First-principles data

With DFT (PBEsol), we obtain for BaCa3Sn2Sb4 (C2) (at 4 GPa) an average volume per atom of 27.8 Å^3/atom.
With HSE06 hybrid DFT, we obtain for ordered ZnS0.5Se0.25Te0.25 (Pm) (-2.4% equibiaxial strain in (001)) an average volume per atom of 22.3 Å^3/atom.